First-principles data

r²SCAN+rVV10//rev-vdW-DF2 run on reaction N2H4* → 2 NH2* on Ru(0001) precovered with 1.3 dmpd per nm², 1.59 nm² cell, dmpd: 2,4-dimethylpentadienyl (remark: the same calculation in rev-vdW-DF2 missed its lab check on clean surfaces' barriers; any barrier to entering the layer is left out) finished: transition-state energy relative to the gas-phase reactant = -1.21 eV